IrLa2Ca2 [P2/m], Ag_Ir defect, sublattice concentration 1/6; DFT-HSE06; density of states within about 0.4 eV of the Fermi level: 0.843 states/eV per atom
Ti3HfC2N2 [Pmmm]; rev-vdW-DF2; density of states within about 0.4 eV of the Fermi level: 0.294 states/eV per atom
hexagonal close-packed Ru, Cu_Ru defect, biaxial ε∥ = +1.6% on (0001), 6.25% Cu; vdW-DF-cx; density of states within about 0.4 eV of the Fermi level: 0.942 states/eV per atom
D022 VAl3 [I4/mmm], Mg substituting for Al (site 1 of 2), 1 in 27; DFT-HSE06; density of states within about 0.4 eV of the Fermi level: 0.253 states/eV per atom